Calculated properties

According to r2SCAN, an O atom (bonded to 1 In and 2 Ga; 2.71 Å from the defect) at an O vacancy holding one H (charge -1; as H on metal; the missing O was bonded to 3 In and 1 Ga; nearest metals Ga at 2.3 Å, In at 2.3 Å, In at 2.4 Å, In at 2.5 Å and Zn at 3.1 Å) in amorphous InGaZnO_x (In/Ga/Zn molar ratio 1/2/1) (remark: not checked against measurements; a learned potential made the glass; it may ionize in a larger cell; metals trap two of the electrons, and in HSE06 such forms are almost never as stable as charge +1; includes a lasting rearrangement of the glass; without the cell's charged background, about 0.2 eV higher per unit of positive charge; with the core hole its sign may differ) has an O 1s BE shift (initial state only) vs. mean O BE of the defect-free film of 0.34 eV and an initial-state oxygen 1s core-electron binding energy minus that of the same atom without the defect of -0.11 eV. At the r2SCAN level, an O atom (bonded to 3 In and 1 Zn; 3.43 Å from the defect) at an O vacancy (charge 0; the missing O was bonded to 1 In and 3 Zn; nearest metals In at 1.5 Å, Zn at 2.0 Å, Zn at 2.1 Å, Zn at 2.2 Å and Ga at 3.9 Å) in amorphous InGaZnO4 (a-InGaZnO4) (remark: not checked against measurements; a learned potential made the glass; with the core hole its sign may differ) shows an O 1s BE shift (initial state only) vs. mean O BE of the defect-free film of 0.40 eV and an initial-state oxygen 1s core-electron binding energy minus that of the same atom without the defect of 0.11 eV. At the r2SCAN level, an O atom (bonded to 3 In and 1 Ga; 3.01 Å from the defect) at an O vacancy holding two H (charge +2; as one H on metal and a hydroxyl; the missing O was bonded to 1 In and 2 Ga; nearest metals Ga at 2.0 Å, In at 2.0 Å, Ga at 2.5 Å, Zn at 3.5 Å and Ga at 3.5 Å) in amorphous InGaZnO_x (In/Ga/Zn molar ratio 2/3/1) (remark: not checked against measurements; a learned potential made the glass; without the cell's charged background, about 0.2 eV higher per unit of positive charge; with the core hole its sign may differ) shows an O 1s BE shift (initial state only) vs. mean O BE of the defect-free film of 0.32 eV and an initial-state oxygen 1s core-electron binding energy minus that of the same atom without the defect of -0.01 eV. According to r2SCAN, an O atom (bonded to 3 In and 1 Zn; to 2 In and 1 Zn without the defect; 3.45 Å from the defect) at an O vacancy (charge 0; the missing O was bonded to 1 Ga and 2 Zn; nearest metals Ga at 1.6 Å, Zn at 1.6 Å, Zn at 2.8 Å, Zn at 3.0 Å and Zn at 3.3 Å) in amorphous InGaZnO_x (In/Ga/Zn molar ratio 2/1/1) (remark: not checked against measurements; a learned potential made the glass; with the core hole its sign may differ) has an O 1s BE shift (initial state only) vs. mean O BE of the defect-free film of 0.13 eV and an initial-state oxygen 1s core-electron binding energy minus that of the same atom without the defect of 0.00 eV. According to r2SCAN, an O atom (bonded to 3 In; 3.74 Å from the defect) at interstitial H (charge -1; as a hydroxyl; nearest metals Ga at 2.5 Å, In at 2.6 Å, In at 2.7 Å, Ga at 2.8 Å and In at 3.1 Å) in amorphous InGaZnO_x (In/Ga/Zn molar ratio 4/1/1) (remark: not checked against measurements; a learned potential made the glass; metals trap two of the electrons, and in HSE06 such forms are almost never as stable as charge +1; includes a lasting rearrangement of the glass; without the cell's charged background, about 0.2 eV higher per unit of positive charge; with the core hole its sign may differ) has an O 1s BE shift (initial state only) vs. mean O BE of the defect-free film of -0.05 eV and an initial-state oxygen 1s core-electron binding energy minus that of the same atom without the defect of 0.44 eV. According to r2SCAN, an O atom (bonded to 2 In and 1 Ga; 2.80 Å from the defect) at interstitial H (charge +1; as a hydroxyl; nearest metals Zn at 2.3 Å, In at 2.5 Å, Zn at 2.6 Å, In at 2.7 Å and Zn at 3.2 Å) in amorphous InGaZnO_x (In/Ga/Zn molar ratio 1/1/2) (remark: not checked against measurements; a learned potential made the glass; without the cell's charged background, about 0.2 eV higher per unit of positive charge; with the core hole its sign may differ) has an O 1s BE shift (initial state only) vs. mean O BE of the defect-free film of -0.12 eV and an initial-state oxygen 1s core-electron binding energy minus that of the same atom without the defect of 0.22 eV. According to r2SCAN, an O atom (of a hydroxyl; neighbours Zn at 1.94 Å (which has 4 O), Zn at 2.11 Å (4 O), In at 2.30 Å (6 O); H at 0.975 Å; 0.98 Å from the defect) at interstitial H (charge +1; as a hydroxyl; nearest metals Zn at 2.3 Å, Zn at 2.5 Å, Zn at 2.5 Å, In at 2.6 Å and In at 2.7 Å) in amorphous In-Ga-Zn oxide (In:Ga:Zn = 3:1:2) (remark: not checked against measurements; a learned potential made the glass; without the cell's charged background, about 0.2 eV higher per unit of positive charge; with the core hole its sign may differ) has an O 1s BE shift (initial state only) vs. mean O BE of the defect-free film of 1.24 eV and an initial-state oxygen 1s core-electron binding energy minus that of the same atom without the defect of 1.16 eV. According to r2SCAN, an O atom (neighbours Ga at 1.92 Å (which has 6 O), In at 2.08 Å (6 O), In at 2.13 Å (5 O); 3.02 Å from the defect) at interstitial H (charge -1; as H on metal; nearest metals In at 1.8 Å, Ga at 2.1 Å, Ga at 3.1 Å, Ga at 3.4 Å and Ga at 3.7 Å) in amorphous ternary oxide containing indium and gallium in a mole ratio of 1 to 2 (remark: not checked against measurements; a learned potential made the glass; usually not the lowest form at this charge; without the cell's charged background, about 0.2 eV higher per unit of positive charge; with the core hole its sign may differ) has an O 1s BE shift (initial state only) vs. mean O BE of the defect-free film of -1.20 eV and an initial-state oxygen 1s core-electron binding energy minus that of the same atom without the defect of -0.53 eV. At the r2SCAN level, an O atom (bonded to 3 In and 1 Zn; 2.70 Å from the defect) at an O vacancy (charge +2; the missing O was bonded to 4 In; nearest metals In at 2.3 Å, In at 2.5 Å, In at 2.6 Å, In at 2.7 Å and Zn at 3.2 Å) in amorphous ternary oxide containing indium and zinc in a mole ratio of 5 to 1 (remark: not checked against measurements; a learned potential made the glass; without the cell's charged background, about 0.2 eV higher per unit of positive charge; with the core hole its sign may differ) shows an O 1s BE shift (initial state only) vs. mean O BE of the defect-free film of 0.46 eV and an initial-state oxygen 1s core-electron binding energy minus that of the same atom without the defect of -0.08 eV. According to r2SCAN, an O atom (bonded to 1 Ga and 3 Zn; 3.85 Å from the defect) at an O vacancy holding one H (charge -1; as H on metal; the missing O was bonded to 1 Ga and 3 Zn; nearest metals Ga at 1.5 Å, Zn at 1.7 Å, Zn at 1.8 Å, Zn at 2.0 Å and Ga at 3.3 Å) in amorphous ternary oxide containing gallium and zinc in a mole ratio of 1 to 1 (remark: not checked against measurements; a learned potential made the glass; metals trap two of the electrons, and in HSE06 such forms are almost never as stable as charge +1; without the cell's charged background, about 0.2 eV higher per unit of positive charge; with the core hole its sign may differ) has an O 1s BE shift (initial state only) vs. mean O BE of the defect-free film of 0.35 eV and an initial-state oxygen 1s core-electron binding energy minus that of the same atom without the defect of 0.08 eV. At the r2SCAN level, an O atom (bonded to 4 Zn; 3.81 Å from the defect) at interstitial H (charge -1; as a hydroxyl; nearest metals Ga at 2.3 Å, Zn at 2.4 Å, Ga at 2.7 Å, Ga at 2.8 Å and Zn at 2.9 Å) in amorphous ternary oxide containing gallium and zinc in a mole ratio of 1 to 2 (remark: not checked against measurements; a learned potential made the glass; metals trap two of the electrons, and in HSE06 such forms are almost never as stable as charge +1; without the cell's charged background, about 0.2 eV higher per unit of positive charge; with the core hole its sign may differ) shows an O 1s BE shift (initial state only) vs. mean O BE of the defect-free film of 0.41 eV and an initial-state oxygen 1s core-electron binding energy minus that of the same atom without the defect of 0.28 eV. At the r2SCAN level, an O atom (bonded to 3 Ga; 3.38 Å from the defect) at interstitial H (charge +1; as a hydroxyl; nearest metals Ga at 2.3 Å, Ga at 2.4 Å, Ga at 2.5 Å, Ga at 2.7 Å and Ga at 3.1 Å) in amorphous Ga2O3 (remark: not checked against measurements; a learned potential made the glass; without the cell's charged background, about 0.2 eV higher per unit of positive charge; with the core hole its sign may differ) shows an O 1s BE shift (initial state only) vs. mean O BE of the defect-free film of -0.32 eV and an initial-state oxygen 1s core-electron binding energy minus that of the same atom without the defect of 0.22 eV. At the r2SCAN level, an O atom (bonded to 3 In and 1 Zn; 3.07 Å from the defect) at interstitial H (charge -1; as H on metal; nearest metals Zn at 1.7 Å, In at 2.0 Å, In at 2.8 Å, In at 3.0 Å and Zn at 3.1 Å) in amorphous InGaZnO_x (In/Ga/Zn molar ratio 5/1/6) (remark: not checked against measurements; a learned potential made the glass; usually not the lowest form at this charge; without the cell's charged background, about 0.2 eV higher per unit of positive charge; with the core hole its sign may differ) shows an O 1s BE shift (initial state only) vs. mean O BE of the defect-free film of -0.14 eV and an initial-state oxygen 1s core-electron binding energy minus that of the same atom without the defect of 0.14 eV. At the r2SCAN level, an O atom (bonded to 1 In and 2 Ga; 3.56 Å from the defect) at interstitial H (charge -1; as H on metal; nearest metals Ga at 1.7 Å, In at 2.0 Å, In at 2.7 Å, Ga at 3.0 Å and In at 3.6 Å) in amorphous ternary oxide containing indium and gallium in a mole ratio of 1 to 1 (remark: not checked against measurements; a learned potential made the glass; usually not the lowest form at this charge; without the cell's charged background, about 0.2 eV higher per unit of positive charge; with the core hole its sign may differ) shows an O 1s BE shift (initial state only) vs. mean O BE of the defect-free film of 0.13 eV and an initial-state oxygen 1s core-electron binding energy minus that of the same atom without the defect of 0.04 eV. According to r2SCAN, an O atom (neighbours Ga at 1.93 Å (which has 5 O), Zn at 1.96 Å (4 O), Zn at 2.02 Å (4 O), In at 2.20 Å (4 O); 3.29 Å from the defect) at an O vacancy holding one H (charge -1; as H on metal; the missing O was bonded to 3 In; nearest metals In at 1.8 Å, In at 2.0 Å, In at 2.5 Å, Zn at 2.6 Å and In at 3.6 Å) in amorphous InGaZnO_x (In/Ga/Zn molar ratio 3/1/1) (remark: not checked against measurements; a learned potential made the glass; metals trap two of the electrons, and in HSE06 such forms are almost never as stable as charge +1; without the cell's charged background, about 0.2 eV higher per unit of positive charge; with the core hole its sign may differ) has an O 1s BE shift (initial state only) vs. mean O BE of the defect-free film of -0.49 eV and an initial-state oxygen 1s core-electron binding energy minus that of the same atom without the defect of -0.27 eV. At the r2SCAN level, an O atom (bonded to 2 In and 2 Zn; 3.06 Å from the defect) at an O vacancy (charge +2; the missing O was bonded to 1 In and 3 Zn; nearest metals In at 1.6 Å, Zn at 2.5 Å, Zn at 2.5 Å, Zn at 2.7 Å and Ga at 3.0 Å) in amorphous InGaZnO_x (In/Ga/Zn molar ratio 1/1/4) (remark: not checked against measurements; a learned potential made the glass; without the cell's charged background, about 0.2 eV higher per unit of positive charge; with the core hole its sign may differ) shows an O 1s BE shift (initial state only) vs. mean O BE of the defect-free film of 0.18 eV and an initial-state oxygen 1s core-electron binding energy minus that of the same atom without the defect of 0.15 eV. According to r2SCAN, an O atom (bonded to 1 In and 2 Ga; 3.79 Å from the defect) at an O vacancy holding one H (charge -1; as H on metal; the missing O was bonded to 3 Ga; nearest metals Ga at 1.6 Å, Ga at 1.8 Å, Ga at 2.1 Å, Ga at 3.4 Å and Ga at 3.6 Å) in amorphous In-Ga-Zn oxide (In:Ga:Zn = 1:3:2) (remark: not checked against measurements; a learned potential made the glass; metals trap two of the electrons, and in HSE06 such forms are almost never as stable as charge +1; without the cell's charged background, about 0.2 eV higher per unit of positive charge; with the core hole its sign may differ) has an O 1s BE shift (initial state only) vs. mean O BE of the defect-free film of 0.00 eV and an initial-state oxygen 1s core-electron binding energy minus that of the same atom without the defect of 0.00 eV. According to r2SCAN, an O atom (bonded to 4 In; to 3 In without the defect; 3.68 Å from the defect) at interstitial H (charge +1; as a hydroxyl; nearest metals In at 2.7 Å, In at 2.7 Å, In at 2.8 Å, In at 2.8 Å and In at 2.9 Å) in amorphous InGaZnO_x (In/Ga/Zn molar ratio 10/1/1) (remark: not checked against measurements; a learned potential made the glass; without the cell's charged background, about 0.2 eV higher per unit of positive charge; with the core hole its sign may differ) has an O 1s BE shift (initial state only) vs. mean O BE of the defect-free film of -0.05 eV and an initial-state oxygen 1s core-electron binding energy minus that of the same atom without the defect of 0.30 eV. At the r2SCAN level, an O atom (bonded to 2 In and 1 Ga; 3.48 Å from the defect) at an O vacancy (charge 0; the missing O was bonded to 4 In; nearest metals In at 1.9 Å, In at 2.1 Å, In at 2.3 Å, In at 3.0 Å and Ga at 3.2 Å) in amorphous In-Ga oxide (In:Ga = 3:1) (remark: not checked against measurements; a learned potential made the glass; it may ionize in a larger cell; with the core hole its sign may differ) shows an O 1s BE shift (initial state only) vs. mean O BE of the defect-free film of -0.32 eV and an initial-state oxygen 1s core-electron binding energy minus that of the same atom without the defect of 0.06 eV. According to r2SCAN, an O atom (bonded to 1 In, 1 Ga and 1 Zn; 3.27 Å from the defect) at an O vacancy holding two H (charge +2; as one H on metal and a hydroxyl; the missing O was bonded to 2 In and 1 Zn; nearest metals In at 1.9 Å, Zn at 2.3 Å, In at 2.6 Å, Ga at 2.9 Å and Ga at 3.3 Å) in amorphous InGaZnO_x (In/Ga/Zn molar ratio 3/2/1) (remark: not checked against measurements; a learned potential made the glass; without the cell's charged background, about 0.2 eV higher per unit of positive charge; with the core hole its sign may differ) has an O 1s BE shift (initial state only) vs. mean O BE of the defect-free film of -0.29 eV and an initial-state oxygen 1s core-electron binding energy minus that of the same atom without the defect of 0.52 eV. According to r2SCAN, an O atom (bonded to 2 In, 1 Ga and 1 Zn; 3.68 Å from the defect) at interstitial H (charge -1; as H on metal; nearest metals Zn at 1.6 Å, In at 1.9 Å, In at 2.4 Å, In at 3.1 Å and In at 3.2 Å) in amorphous InGaZnO_x (In/Ga/Zn molar ratio 4/2/3) (remark: not checked against measurements; a learned potential made the glass; usually not the lowest form at this charge; includes a lasting rearrangement of the glass; without the cell's charged background, about 0.2 eV higher per unit of positive charge; with the core hole its sign may differ) has an O 1s BE shift (initial state only) vs. mean O BE of the defect-free film of -0.23 eV and an initial-state oxygen 1s core-electron binding energy minus that of the same atom without the defect of -0.05 eV. According to r2SCAN, an O atom (of a hydroxyl; neighbours Ga at 1.85 Å (which has 4 O), Ga at 1.97 Å (4 O); H at 0.984 Å; 0.98 Å from the defect) at interstitial H (charge -1; as a hydroxyl; nearest metals Ga at 2.5 Å, Ga at 2.5 Å, Zn at 2.9 Å, Ga at 3.0 Å and Ga at 3.2 Å) in amorphous Ga-Zn oxide (Ga:Zn = 2:1) (remark: not checked against measurements; a learned potential made the glass; metals trap two of the electrons, and in HSE06 such forms are almost never as stable as charge +1; includes a lasting rearrangement of the glass; without the cell's charged background, about 0.2 eV higher per unit of positive charge; with the core hole its sign may differ) has an O 1s BE shift (initial state only) vs. mean O BE of the defect-free film of 0.93 eV and an initial-state oxygen 1s core-electron binding energy minus that of the same atom without the defect of 0.62 eV. According to r2SCAN, an O atom (bonded to 3 In; 2.42 Å from the defect) at interstitial H (charge -1; as H on metal; nearest metals In at 1.9 Å, In at 1.9 Å, In at 2.6 Å, In at 2.6 Å and In at 3.8 Å) in amorphous In2O3 (remark: not checked against measurements; a learned potential made the glass; usually not the lowest form at this charge; without the cell's charged background, about 0.2 eV higher per unit of positive charge; with the core hole its sign may differ) has an O 1s BE shift (initial state only) vs. mean O BE of the defect-free film of -0.48 eV and an initial-state oxygen 1s core-electron binding energy minus that of the same atom without the defect of 0.02 eV. According to r2SCAN, an O atom (bonded to 3 In and 1 Zn; 3.53 Å from the defect) at interstitial H (charge +1; as a hydroxyl; nearest metals In at 2.6 Å, Zn at 2.6 Å, In at 2.7 Å, In at 2.9 Å and In at 3.0 Å) in amorphous ternary oxide containing indium and zinc in a mole ratio of 1 to 1 (remark: not checked against measurements; a learned potential made the glass; includes a lasting rearrangement of the glass; without the cell's charged background, about 0.2 eV higher per unit of positive charge; with the core hole its sign may differ) has an O 1s BE shift (initial state only) vs. mean O BE of the defect-free film of -0.02 eV and an initial-state oxygen 1s core-electron binding energy minus that of the same atom without the defect of 0.25 eV. According to r2SCAN, an O atom (bonded to 4 In and 1 Ga; 3.07 Å from the defect) at an O vacancy (charge 0; the missing O was bonded to 4 In; nearest metals In at 1.9 Å, In at 2.1 Å, In at 2.2 Å, In at 2.6 Å and In at 3.6 Å) in amorphous In-Ga oxide (In:Ga = 2:1) (remark: not checked against measurements; a learned potential made the glass; it may ionize in a larger cell; with the core hole its sign may differ) has an O 1s BE shift (initial state only) vs. mean O BE of the defect-free film of 0.03 eV and an initial-state oxygen 1s core-electron binding energy minus that of the same atom without the defect of 0.06 eV. According to r2SCAN, an O atom (bonded to 2 In and 1 Zn; to 3 In and 1 Zn without the defect; 2.12 Å from the defect) at an O vacancy (charge +2; the missing O was bonded to 3 In and 2 Zn; nearest metals Zn at 2.2 Å, In at 2.4 Å, In at 2.4 Å, Zn at 2.4 Å and In at 2.6 Å) in amorphous ternary oxide containing indium and zinc in a mole ratio of 1 to 2 (remark: not checked against measurements; a learned potential made the glass; without the cell's charged background, about 0.2 eV higher per unit of positive charge; with the core hole its sign may differ) has an O 1s BE shift (initial state only) vs. mean O BE of the defect-free film of 0.33 eV and an initial-state oxygen 1s core-electron binding energy minus that of the same atom without the defect of 0.41 eV. At the r2SCAN level, an O atom (bonded to 2 In, 1 Ga and 1 Zn; 2.82 Å from the defect) at an O vacancy holding two H (charge +2; as one H on metal and a hydroxyl; the missing O was bonded to 3 In and 1 Ga; nearest metals Ga at 1.8 Å, In at 2.3 Å, In at 2.3 Å, In at 2.3 Å and In at 3.5 Å) in amorphous InGaZnO_x (In/Ga/Zn molar ratio 5/1/3) (remark: not checked against measurements; a learned potential made the glass; without the cell's charged background, about 0.2 eV higher per unit of positive charge; with the core hole its sign may differ) shows an O 1s BE shift (initial state only) vs. mean O BE of the defect-free film of 0.53 eV and an initial-state oxygen 1s core-electron binding energy minus that of the same atom without the defect of 0.49 eV.